| crystal | symmetry | case | method | remark | result | lab value |
|---|---|---|---|---|---|---|
| Ti2O3 | Immm | - | HSE06 | - | E_f -2.99 eV/atom | Ti2O3 (Al2O3 type, R-3c): formation enthalpy -1536 kJ/mol |
| CaMgAsN3 | P21 | - | PBEsol | - | me* 0.32 m₀ | - |
| ScAl2B2N5 | Imm2 | - | PET-OMat-S (machine-learned potential) | - | volume 9.2 Å³/atom | - |
| InGaS2 | R3m | -1% uniaxial strain along [0001] | LDA | - | volume 22.5 Å³/atom | - |
| RuPtP (ruthenium platinum phosphide) | F-43m | - | optB88-vdW | - | calculated VBM–CBM gap 0.00 eV | - |
| ordered In0.2Ga0.8Sb | I-4m2 | - | r2SCAN | - | volume 30.1 Å³/atom | - |
| ZrFe4Pd intermetallic | F-43m | - | MS1 | - | E_f -0.22 eV/atom | - |
| ordered Ga0.6Al0.4N | Imm2 | - | WC | doubtful: it includes the strain energy of another functional's geometry | E_f -1.11 eV/atom | - |
| RhPdO2 delafossite | - | -3% [11-20] uniaxial strain | PET-OMat-S (machine-learned potential) | - | strain-induced change in total energy 4.583 meV/atom; stress along the uniaxial loading direction (positive for tension) -3.954 GPa | - |
| InGaAlP3 (indium gallium aluminum phosphide) | P3m1 | (0001) biaxial strain, ε = +1.5% | PET-OMAD-S (machine-learned potential) | - | strain-induced change in total energy 4.643 meV/atom; mean in-plane stress (negative in compression) 2.244 GPa | - |
| beta-MoSi2 | - | - | evGW@r2SCAN | - | calculated VBM–CBM gap 0.15 eV | - |
| Ru2CuAl | Pmmm | - | PBEsol | - | polycrystalline shear wave velocity 3.223 km/s; Debye temperature (elastic) 458.4 K | - |
| AgAuN4Te2 | P-1 | +0.75% [010] uniaxial strain | HSE06+D3 | - | a 4.052 angstrom; b lattice parameter 6.537 angstrom; cell length c 8.590 angstrom; density 4.550 g/cm3; mean nearest-neighbour (NN) spacing 1.848 angstrom; shortest Te–X distance (X in the first shell) 2.564 angstrom | - |
| Pt10CuNi | Imm2 | - | HSE06 | doubtful | volume 14.9 Å³/atom | - |
| Heusler TiNi2Sn | - | - | r2SCAN | - | electronic density of states near the Fermi level (within about 0.2 eV) 0.615 states/eV per atom; Fermi-surface average of vF 3.357 10⁵ m/s | - |
| YZrCu2 | Fm-3m | - | TM | - | electronic density of states near the Fermi level (within about 0.2 eV) 1.148 states/eV per atom; Fermi-surface average of vF 2.701 10⁵ m/s; spin polarization near the Fermi level 30.41 %; maximum spin magnetic moment on a single atom 0.286 μ_B | - |
| CaYSn2 intermetallic | P4/mmm | - | r2SCAN+SOC | - | electronic density of states near the Fermi level (within about 0.2 eV) 0.543 states/eV per atom; Fermi-surface average of vF 6.909 10⁵ m/s | - |
| Sr2OsO6 (strontium osmium oxide) | P-3 | - | PBEsol | - | volume 12.4 Å³/atom | - |
| In2Al2N3As | Pm | -1% biaxial strain in the (001) plane | PBEsol | - | lowest zone-centre optic mode frequency (negative when imaginary) 55.84 cm^-1 | - |
| Ba2PtAu | Amm2 | - | r2SCAN+SOC | - | volume 31.4 Å³/atom | - |
| Li2YScSe3S | Pm | - | EV93 | doubtful | me* 0.60 m₀ | - |
| BeCd2S3 (beryllium cadmium sulfide) | I-4m2 | - | PBEsol | - | calculated VBM–CBM gap 1.61 eV | - |
| MgBeH2F2 | C2 | - | rev-vdW-DF2 | doubtful: it includes the strain energy of another functional's geometry | formation energy referenced to the I212121 phases of BeHF and MgHF -7.518 meV/atom | - |
| rutile SnO2 | P42/mnm | (100) biaxial strain, ε = +3% | r2SCAN | - | calculated minimum direct band gap 1.431 eV | unstrained SnO2 (rutile, P42/mnm): band gap 3.7 eV |
| Hf2Pt2GaSb (hafnium platinum gallium antimonide) | I-42d | - | PBEsol | - | E_f -0.96 eV/atom | - |
| Nb5W intermetallic | Cmmm | - | PET-OMAD-S (machine-learned potential) | - | E_f 0.00 eV/atom | - |
| CaRu2GeAs | I4mm | - | r2SCAN | - | volume 18.0 Å³/atom | - |
| TaNbV2Al2 | Imm2 | - | RPA@r2SCAN | - | formation energy referenced to the Imma phases of TaVAl and NbVAl 2.578 meV/atom | - |
| MgCdZn2S4 (magnesium cadmium zinc sulfide) | I-42m | - | vdW-DF2 | - | volume 23.6 Å³/atom | - |
| Ba3S2Te | P-3m1 | - | r2SCANh | - | calculated minimum direct band gap 2.636 eV | - |
| MnPd2Pt | P4/mmm | - | MS-B86bl | - | E_f -0.40 eV/atom | - |
| Mg2SeTe | P3m1 | - | AM05 | - | volume 30.0 Å³/atom | - |